With r²SCAN+rVV10, we obtain for Ni12AlAgCu2 (P-1) (remark: doubtful: it includes the strain energy of another functional's geometry) a ΔHf of 0.00 eV per atom.
Calculations on ZrGe (Pnma) with r2SCAN yield a ΔHf of -0.88 eV per atom.